Formula  System  Theory  Shift of the vacuum level from the unmodified surface (against the potential deep in the slab) [eV]
hydroxylated monoclinic HfO2(001), with 7.6 bridging OH per nm², after replacing 1.9 OH per nm² by Cl  1.05 nm² cell  RPBE//r²SCAN+rVV10  0.27